First-principles data

## FeTa₄P in P4/mcc, W incorporated on the Ta sublattice, substitution level 1/16
HSEsol results
DOS near EF (about ±0.4 eV): 0.494 states/eV per atom

## AuZn in P213, neutral H interstitial, 32-atom cell
PBEsol results
DOS near EF (about ±0.4 eV): 0.205 states/eV per atom

## PtRhYSi₂ in I-4m2
HSEsol results
DOS near EF (about ±0.4 eV): 0.393 states/eV per atom

## BiGaPt₅ in P4/mmm, Sn incorporated on the Bi sublattice, substitution level 1/4
N12 results
DOS near EF (about ±0.4 eV): 0.413 states/eV per atom

## Cu₃Pt₆WMo₂ in Cmmm
HSE06 results
DOS near EF (about ±0.4 eV): 0.396 states/eV per atom

## AlFe₂CrC in P4/mmm, Mn incorporated on the Fe sublattice, substitution level 1/12
HSE12 results
DOS near EF (about ±0.4 eV): 0.224 states/eV per atom
spin polarization ratio near the Fermi energy: -12.55 %
cell spin magnetic moment: 44.66 μB
highest spin moment of any atom: 3.349 μB

## TiCu7Al5 in C2
HSE06 results
DOS near EF (about ±0.4 eV): 0.261 states/eV per atom

## PtLaAs in P6₃/mmc
HISS results
DOS near EF (about ±0.4 eV): 0.212 states/eV per atom